DFT results

- layered hexagonal phase of GaN with a boron cation fraction of 8.33%, constrained to stay flat, film constrained in plane to the (0001) net of the wurtzite phase, equibiaxial strain +2%, alloy modeled by one Ga44B4N48 SQS: LDA (remark: not checked against measurements) unit-cell parameter a 3.163 Å, unit-cell parameter c 4.952 Å